We ran r2SCAN on an O atom (bonded to 4 In; 3.84 Å from the defect) at interstitial H (charge -1; as H on metal; nearest metals In at 1.8 Å, Ga at 2.4 Å, In at 2.6 Å, In at 3.2 Å and Zn at 3.4 Å) in amorphous mixed oxide of indium, gallium and zinc in the atomic proportions 2:1:1 (remark: such values missed their lab check; a learned potential made the glass; usually not the lowest form at this charge; includes a lasting rearrangement of the glass; the sign means little, as η is near 1) and found that its oxygen-17 quadrupolar coupling C_Q is -2.77 MHz and its asymmetry parameter η of the electric field gradient tensor is 0.94.
We ran vdW-DF2 on BH$_3$ adsorbed on Ru(0001) precovered with 1 ML H in fcc hollows (intact molecule, surface coverage 0.99 nm^-2) (remark: a bond of the surface opens) and found that its min. d(H–Ru), adsorbate H to surface Ru is 1.82 angstrom.
When the (40-41) twin boundary in WC-type TaN is calculated with r2SCAN (remark: a lower structure may exist), the shortest N–N interatomic distance is 2.54 angstrom, the minimum N–Ta separation is 2.09 angstrom and the shortest Ta–Ta interatomic distance is 2.75 angstrom.
When an O atom (of a hydroxyl; neighbours Zn at 2.02 Å (which has 4 O), In at 2.09 Å (5 O); H at 0.982 Å; 0.98 Å from the defect) at interstitial H (charge -1; as a hydroxyl; nearest metals Zn at 2.4 Å, In at 2.6 Å, In at 2.6 Å, In at 2.9 Å and Zn at 3.2 Å) in low-density non-crystalline InGaZnO$_4$ (mass density 4.75 g/cm³) is calculated with LAK ΔSCF on r2SCAN geometries (remark: a learned potential made the glass; it may ionize in a larger cell; metals trap two of the electrons, and in HSE06 such forms are almost never as stable as charge +1; without the cell's charged background, about 0.2 eV higher per unit of positive charge), the oxygen 1s core-level binding energy minus its mean value in the film without defects is 1.20 eV.